First-principles data

## H<sub>3</sub>PO<sub>4</sub>-induced Ti–N bond rupture in the oxidized titanium nitride surface model TiF<sub>3</sub>-NH<sub>2</sub> under aqueous conditions, 3 further explicit waters, etchant at 1 mol/L, a path on which the metal first binds the new group
ωB97M-V/SMD//B3LYP-D4 results
remark: this method missed its lab check; includes the metal's uptake of water; the metal may hold too few waters
electronic energy of the pre-reaction complex with respect to the separated reactants: -169.7 kJ mol⁻¹
electronic energy of TS1 (Ti–O bond formation) relative to the isolated reactants: -138.7 kJ mol⁻¹
electronic energy ΔE of intermediate 1 (bond unbroken, new ligand other than H₂O on the metal centre) with respect to the free reactants: -152.4 kJ mol⁻¹
electronic energy ΔE of the second TS (transfer of H) measured from the separated reactants: -143.3 kJ mol⁻¹
second-intermediate electronic energy (bond not yet cleaved, incoming non-water group coordinated to the metal, zero at infinitely separated reactants): -195.6 kJ mol⁻¹
E<sub>el</sub>(TS3, Ti–N breaking and H transfer) − E<sub>el</sub>(separated reactants): -141.8 kJ mol⁻¹